| Crystal | Symmetry | Case | Theory | Remark | Result |
|---|---|---|---|---|---|
| bilayer van der Waals heterostructure of SnS2 on GaSe in the antiparallel AbbA BaC configuration | - | sites lettered from the bottom, anions in capitals, strained to a common lattice | LDA | not checked against measurements | vdW gap d_vdW (atomic plane to atomic plane) 2.958 Å; electrostatic potential step Δφ across the slab (vacuum above minus below) -138.9 mV; interlayer shear phonon frequency with the layers treated as rigid 17.5 cm^-1; rigid-layer breathing mode frequency 31.2 cm^-1 |
| amorphous form of In2O3 | - | O atom (bonded to 4 In at 2.14 to 2.24 Å), defect-free, quenched sample 1 | HSE06 on r2SCAN geometries | such values missed their lab check; a learned potential made the glass | electric quadrupole coupling constant C_Q of the O-17 nucleus -1.82 MHz |
| amorphous TiSi2O6 network | - | one H2 molecule | r2SCAN on r2SCAN+rVV10 geometries | not checked against measurements; a learned potential made the glass; in some cells counted from a lower form of the glass | energy barrier for diffusion along the easiest path through the glass (highest point minus lowest-energy site, median of 5 supercells) 0.50 eV |
| tetragonal polymorph of ZrO2 (P42/nmc) with titanium replacing 12.5% of the host cations | - | clamped to the polar phase's (111) plane at -2% biaxial strain, in its own lowest orientation, one quasi-random Zr28Ti4O64 cell | PBEsol | not checked against measurements; the tetragonal cell is distorted, and is tetragonal only on average | ε∞ (mean) 5.70 |
| subsurface interstitial C under the Si-terminated PtSi(011) surface | - | axes b < a < c, 1.3 C atoms/nm², most stable site 2.37 to 4.73 Å deep | BEEF-vdW on rescaled rev-vdW-DF2 geometries | the same calculation in rev-vdW-DF2 missed its lab check on pure metals | absorption energy (C referenced to gas-phase CH4 − 2 H2, negative = exothermic) 4.23 eV; ΔE vs. C(ads) 0.87 eV |
| intermediate of the gas-phase reaction HfCpCl3 + SiH3OSiOSiH3 → Hf(SiCl(OSiH3)2)CpCl2 | - | singlet, with both the old and the new bonds; second reactant: a molecular model of a twofold Si, which is a silylene; surface modeled: silica | PBE0-D3(BJ)//ωB97X-D3(BJ) | not checked against measurements | ΔH(298 K) relative to separated reactants -72.5 kJ mol⁻¹ |
| Ag self-adatom on Ag(111) | - | - | PBEsol | the same calculation in r2SCAN+rVV10 missed its lab check on barriers | minimum activation energy for surface diffusion by hopping 0.068 eV |
| hydroxylated monoclinic HfO2(-111), with 2.3 terminal OH and 2.3 bridging OH per nm² | - | surface Hf atom (bonded to 6 O, and to F of the adsorbate; 1.9 Å below the adsorbate-free surface's top heavy atom) beside intact adsorbed hexafluorobutadiene, coverage 0.76 per nm² | r2SCAN on r2SCAN+rVV10 geometries | a bond of the surface opens | Bader effective charge of hafnium in the ground state 2.65 e; Bader charge of Hf with the core hole (hole charge included) 2.79 e |
| amorphous Al2O3 with 7.2 OH per nm² | - | reaction [C6H13S]* + MoCl5 → Cl* + [C6H13S]MoCl4 at a full inhibitor layer of hexanethiol (bound by HexSH + OH* → C6H13S* + H2O; 4.5 per nm²), less one molecule per cell,, 1.11 nm² cell, gas at 10 Pa | transition-state theory on rev-vdW-DF2//r2SCAN+rVV10 | not checked against measurements; a higher saddle may lie on the way; from a constrained structure, not a true saddle; in the adsorbed product the ligand only bridges to the surface; one patch of a glass that a learned potential made; the products lie above the transition state; the separated products may be too high; the slab has a lower form; the top may be a constrained point on the way into the layer; with estimated vibrations | log10 of the net turnover frequency in s⁻¹ at 250 °C, neglecting competing reactions 2.2; log10 of the net turnover frequency in s⁻¹ at 400 °C, neglecting competing reactions 1.2; log10 of the net turnover frequency in s⁻¹ at 550 °C, neglecting competing reactions 0.6 |
| CF3CF2CF2CF2CF2CF2⁻ formation by electron attachment to gas-phase C6F14 with loss of a neutral fluorine atom | - | parent molecule: perfluorohexane | ωB97M-V//ωB97X-D3(BJ) | not checked against measurements | thermodynamic threshold (T = 0 K) 3.13 eV |
| ZnO | P63mc | wurtzite structure, in shear on (10-11) along [-12-10], other stresses relaxed | r²SCAN | - | stored elastic energy under 1.4% shear deformation 0.3 meV atom⁻¹; stored elastic energy under 3.5% shear deformation 1.8 meV atom⁻¹; stored elastic energy under 7% shear deformation 7.3 meV atom⁻¹; stored elastic energy under 10.5% shear deformation 16.1 meV atom⁻¹; stored elastic energy under 14% shear deformation 28.4 meV atom⁻¹; stored elastic energy under 17.5% shear deformation 43.7 meV atom⁻¹ |
| intralayer Al interstitial in free-standing monolayer 2H-WSe2 | - | - | r2SCAN+rVV10 + spin-orbit coupling | the same atoms are lower as another defect; such values missed their lab check | (1−/0) defect level above the top of the valence band 0.87 eV; (1−/0) defect level below the bottom of the conduction band 0.54 eV; vacuum-aligned ε(0/-1) -4.22 eV |